| Formula | Space group | Theory | ΔHf [eV per atom] |
|---|---|---|---|
| PbSnS2 | Cm | r2SCAN+rVV10 | -0.6 |
| O₃ReSr | Imma, #74 | DFT (r2SCAN) | -2.3 |
| F₂NaO₂Ru | I4₁md, #109 | DFT (r2SCAN) | -1.9 |
| CeIr₅Si₂ | Immm, #71 | DFT (r2SCAN) | -0.8 |